ωB97M-V//ωB97X-D3(BJ) predicts that gaseous PtO(OH) (name: hydroxooxoplatinum) (remark: spin-contaminated) has a Pt 6s character of the orbital vacated on vertical ionization of 42 %, a Pt 5d character of the orbital vacated on vertical ionization of 38 %, an O 2p character of the orbital vacated on vertical ionization of 18 % and a √⟨r²⟩ of the orbital emptied upon vertical ionization of 1.4 Å.